Computed values

| Formula | Space group | Functional | Enthalpy of formation [eV atom⁻¹] |
|---|---|---|---|
| InSSm3 | Pnma | r²SCAN+rVV10 | -1.2 |
| IrRhSc2 | P4/mmm | PBEsol | -1.0 |